Simulation summary

According to DFT (r2SCAN), a dilute Te dopant in Hf6N5 (C2/m) has a heat of solution of Te of 4.26 eV, a heat of solution of Te at saturation of 5.56 eV and a change of volume by one atom of Te of 13.7 Å³.
According to DFT (r2SCAN), a dilute Te dopant in Zr2CN (R-3m) has a heat of solution of Te of 4.69 eV, a heat of solution of Te at saturation of 5.54 eV and a change of volume by one atom of Te of 23.6 Å³.
According to DFT (r2SCAN), a dilute Te dopant in ScZr3N (Pm-3m) has a heat of solution of Te of -0.69 eV, a heat of solution of Te at saturation of 1.81 eV and a change of volume by one atom of Te of -2.1 Å³.
According to DFT (r2SCAN), a dilute Te dopant in C49 TiSi2 (Cmcm) has a heat of solution of Te of 2.29 eV, a heat of solution of Te at saturation of 2.76 eV and a change of volume by one atom of Te of 12.8 Å³.